First-principles data

## cubic Cu (space group Fm-3m), Ni_Cu-H_i pair, 3.14 Å pair in a 108-site cell, 3 host atoms common to both first shells, H–Cu coordination number 6
PBEsol on rescaled r²SCAN geometries results
remark: not checked against measurements
binding energy of the complex (positive if association is favoured): -0.026 eV